Computed values

According to r2SCAN meta-GGA, Ca4RuIr2 [C2/m] has a cell volume per atom of 23 Å³ per atom.